Computed values

Pd3Sn2Se2 in R-3m, wavelength: 633, thickness: 10 by PBEsol -> least plasma energy over polarisations 2.89 eV, reflectance at 633 nm 55 %, plasmonic quality −ε1/ε2 at 633 nm 0.00, lightness L* 77, redness a* 2, yellowness b* 1
Sr2AgGaI in R3m by PBEsol -> phonon-limited resistivity at 300 K along the best direction 31.07 μΩ cm, ratio of the highest to the lowest resistivity by direction 33.12, phonon-limited resistivity at 77 K by Ziman's formula 9.30 μΩ cm, rise of the phonon-limited resistivity with temperature at 300 K 0.35 % per K, Drude lifetime of the electrons at 300 K 11.0 fs, plasma energy in PBEsol 3.12 eV
lanthanum magnesium iodide LaMg2I7 in C2/m by r²SCAN+rVV10 -> electron mass in the lightest direction 0.83 mₑ, density-of-states mass of the electrons 1.62 mₑ, electrons' distance to the next band at their edge 0.13 eV, electrons' least distance to the next band, among the states near their edge 0.12 eV, distance from the electrons' edge to the other spin's 0.00 eV, hole mass in the lightest direction 0.89 mₑ
titanium tungsten sulfide Ti2WS8 in Pm by r²SCAN+rVV10 -> volume 18.9 Å³/atom
tetragonal barium yttrium tantalate by DD-r²SCANH with spin-orbit coupling -> excess of the least direct gap over the band gap by DD-r2SCANH 0.00 eV
Li-Hg compound Li5Hg3 in P63/mcm, wavelength: 633, thickness: 10 by PBEsol -> yellowness b* 5, chroma C* 6, share of sunlight that a flat surface absorbs 18 %, transmittance of daylight through a film 10 nm thick 43 %, width of the hyperbolic range of photon energy 0.00 eV, contrast of the reflectance between polarisations at 633 nm 3 points
celestine (strontium sulfate) by r2SCAN -> magnetic moment 0.00 μB/atom
lead tellurite in R3m by r²SCANh -> theoretical band gap 2.67 eV
Mg5ScAl7Si5N18 in P1 by HSE06 -> theoretical band gap 4.64 eV
MoP2H in R-3m by evGW0 from r²SCAN -> least direct gap by evGW0 1.12 eV
calcium scandium oxide CaScO2 in R-3m, wavelength: 633, thickness: 10 by r²SCAN, from the optical spectrum -> plasma energy of the free electrons 5.06 eV
calcium palladium titanium oxide Ca2PdTiO6 in C2/m by r2SCAN -> density 4.95 g/cm³, energy above competing phases 50 meV/atom, cohesive energy 5.52 eV/atom
strontium bismuth aluminum oxide SrBi2Al2O7 in C2/m by r²SCAN, of the electrons alone, at long wavelengths -> refractive index 2.208, birefringence 0.165
lithium magnesium zinc nitride Li3MgZn2N3 in Imm2 by r2SCAN -> electronic permittivity by r2SCAN 5.58
Bi4Re2O13 in P21 by r2SCAN -> magnetic moment 0.00 μB/atom
Na2Sr2Ti4VSi2O16(PO4) in C2 by r2SCAN -> energy above competing phases 14 meV/atom, cohesive energy 6.15 eV/atom
Na-Pd-Ag compound NaPdAg6 in Fm-3m by anisotropic Eliashberg theory in PBEsol -> superconducting temperature by anisotropic Eliashberg theory 0.0 K
thallium strontium chloride Tl2SrCl4 in I4/mmm by HSE06 -> theoretical least direct gap 4.57 eV
SnGeF4 in P2/c by optB86b-vdW -> volume 16.8 Å³/atom
sodium tetrabromoaluminate in I41/a by r2SCAN -> magnetic moment 0.00 μB/atom
LiHfSn in P63/mmc by r2SCAN -> volume 18.9 Å³/atom
HfSiS in P4/nmm by r2SCAN -> phonon-limited resistivity at 300 K along the best direction 12.13 μΩ cm, ratio of the highest to the lowest resistivity by direction 6.68, phonon-limited resistivity at 77 K by Ziman's formula in r2SCAN 1.62 μΩ cm, rise of the phonon-limited resistivity with temperature at 300 K in r2SCAN 0.41 % per K, Drude lifetime of the electrons at 300 K in r2SCAN 37.3 fs, plasma energy in r2SCAN 2.78 eV
bismuth palladium telluride BiPdTe3 in R3m by PBE -> theoretical band gap 0.00 eV
lithium calcium nitride LiCa2N in P-3m1 by r2SCAN -> magnetic moment 0.00 μB/atom
BaSbSe2I in Cmcm, gap: HSE06, wavelength: 589, thickness: 500 by PBE -> theoretical Kane energy of the transition across the least direct gap 0.00 eV
Li-Pd-Ag compound Li2Pd3Ag in P-3m1 by r2SCAN -> volume 14.5 Å³/atom
Cs-Na-Bi compound CsNa2Bi in R-3m by HSE06 with spin-orbit coupling -> band gap by HSE06 with spin-orbit coupling 0.00 eV, inversion energy by HSE06 (negative if inverted) -0.32 eV
manganese cobalt boride MnCo2B4 in Immm by r2SCAN -> volume 7.7 Å³/atom
lead yttrium oxide PbY2O2 in I4/mmm by r²SCAN, for the best-conducting or the mean polarisation -> energy of the lowest plasmon for the best-conducting or the mean polarisation 2.31 eV
Zr-Ir-Pb compound Zr6IrPb2 in P-62m by anisotropic Eliashberg theory in PBEsol -> superconducting temperature by anisotropic Eliashberg theory 3.7 K
silver lead scandium sulfide AgPbScS3 in Imm2 by r2SCAN -> formation energy -1.10 eV/atom
bismuth selenide in C2/c by HSE06 -> theoretical band gap 0.79 eV [measured: Bi2Se3 (tetradymite, R-3m): band gap = 0.27 eV (298 K)]